## ScMnNiRh (Pmmm, no. 47)
revTPSS results
near-Fermi-level density of states (DOS, window half-width ≈ 0.4 eV): 0.426 states/eV per atom
spin polarization ratio near the Fermi energy: -21.34 %
maximum site-projected spin moment: 3.706 Bohr magnetons

## V2Nb2MoWP6 (R3, no. 146)
OFR2 results
near-Fermi-level density of states (DOS, window half-width ≈ 0.4 eV): 0.463 states/eV per atom

## Pd3O8 (R-3, no. 148), on the lattice of Ni3O8
r2SCAN results
near-Fermi-level density of states (DOS, window half-width ≈ 0.4 eV): 0.465 states/eV per atom

## Mn2Fe2N (P4/mmm)
PBEsol+SOC results
near-Fermi-level density of states (DOS, window half-width ≈ 0.4 eV): 1.081 states/eV per atom
maximum site-projected spin moment: 2.980 Bohr magnetons
highest atom-resolved orbital moment mL in absolute value: 0.082 Bohr magnetons

## LaAuInGa2 (C2, no. 5)
r2SCAN results
near-Fermi-level density of states (DOS, window half-width ≈ 0.4 eV): 0.296 states/eV per atom

## Nb4Si3GeS4 (I-42m)
MVS results
near-Fermi-level density of states (DOS, window half-width ≈ 0.4 eV): 0.428 states/eV per atom

## PdPt4Ag4 (I4/mmm, no. 139)
r2SCAN results
near-Fermi-level density of states (DOS, window half-width ≈ 0.4 eV): 0.695 states/eV per atom
highest Γ-point phonon frequency of the simulation cell: 177.1 cm-1
E_mix (ref. Pd5Ag4 and Pt5Ag4, both I4/mmm): 7.698 meV atom⁻¹

## BaCd3O4 (Cmmm, no. 65)
PBEsol results
near-Fermi-level density of states (DOS, window half-width ≈ 0.4 eV): 0.132 states/eV per atom
highest Γ-point phonon frequency of the simulation cell: 517.9 cm-1